r2SCAN+rVV10 predicts that TlNb2PS10 (Pc) has a C46 of -0.4 GPa. r2SCAN + SOC predicts that La2O2(CO3) (C2/c) has a band gap Eg including spin-orbit coupling (r2SCAN) of 4.35 eV. r2SCAN meta-GGA gives NiSi (C2/m) an absorption cross section per unit volume of a small sphere in water from 400 to 700 nm of 15 μm²/μm³ and an absorption cross section per unit volume of a small sphere in water from 700 to 1350 nm of 7.7 μm²/μm³. r2SCAN meta-GGA predicts that ordered Mg0.5Zn0.5S (P-4m2) has an energy spacing of the two uppermost valence bands of 0.00 eV. r2SCAN+rVV10 predicts that RbHg2TcBr8 (P-1) has a volume per atom of 31.1 Å^3/atom. r2SCAN+rVV10 gives Rb3SnBr6 (R-3) a mean Bader atomic volume of rubidium of 28.7 Å3, a mean Bader atomic volume of tin of 18.7 Å3 and a mean Bader atomic volume of bromine of 42.0 Å3. r2SCAN meta-GGA predicts that Zr3Ru4In (R-3m) has a g(EF) of 0.45 per eV per atom. r2SCAN meta-GGA predicts that Ba2CaCrO6 (Fm-3m) has a K/μ of 1.95, a longitudinal speed of sound of 6.17 km s⁻¹, a transverse acoustic velocity of 3.41 km s⁻¹, a mean acoustic wave velocity of 3.80 km s⁻¹, a ΘD of 471 K and a lower limit of lattice thermal conductivity of 1.3 W/(m·K). r2SCAN+rVV10 shifted to the HSE06 gap predicts that PbIn2I2Cl2 (C2/m) has a long-wavelength refractive index of 2.48, an electronic dielectric constant of 6.16, an index of refraction n for 589 nm light of 2.83, a birefringence Δn at long wavelengths of 0.387, a birefringence Δn at 589 nm of 0.668 and a direct absorption edge (α = 1 μm⁻¹) of 2.03 eV. r2SCAN meta-GGA predicts that La3AcZr4O14 (R-3m) has a 5f orbital population per Ac atom (occupied states) of 0.4, an occupied Ac 5f band center relative to the valence band maximum of -1.57 eV, a 4d orbital population per Zr atom (occupied states) of 1.7, an occupied Zr 4d band center relative to the valence band maximum of -2.60 eV, a 2p orbital population per O atom (occupied states) of 4.9 and an occupied O 2p band center relative to the valence band maximum of -1.62 eV. r2SCAN meta-GGA predicts that YAuGa4 (Cmcm) has an enthalpy of formation of -0.43 eV/atom. r2SCAN meta-GGA predicts that CuPtO3 (Cmmm) has an abs(m_spin) on Cu (SOC) of 0.59 μB. r2SCAN meta-GGA gives CaLa2Ni (Cmcm) an absolute value of eQV_zz/h at the lanthanum nucleus of 12.3 MHz, a position of the highest-frequency peak in the lanthanum NQR spectrum of 2.37 MHz, a Ni-site Vzz of -2.47 ×10²¹ V/m², a η of the EFG at Ni of 0.52, an absolute value of eQV_zz/h at the nickel nucleus of 9.66 MHz and a position of the highest-frequency peak in the nickel NQR spectrum of 5.04 MHz. r2SCAN+U predicts that MnSnF4 (C2/c) has a d ln μ/d ln V of the magnetic moment μ of 0.01 and a bulk modulus B of 64.2 GPa. r2SCAN meta-GGA gives ScMn4Ge6 (I-42m) a Bader partial charge averaged over Sc sites of 1.59 e, a Bader partial charge averaged over Mn sites of 0.14 e and a Bader partial charge averaged over Ge sites of -0.36 e. r2SCAN meta-GGA gives Ca2Rh5GaP2 (P4/mbm) an absorptive part of the interband relative permittivity at 0.5 eV of 37, an absorptive part of the interband relative permittivity at 0.75 eV of 32, an absorptive part of the interband relative permittivity at 1 eV of 31, an absorptive part of the interband relative permittivity at 1.25 eV of 24, an absorptive part of the interband relative permittivity at 1.5 eV of 21 and an absorptive part of the interband relative permittivity at 2 eV of 17.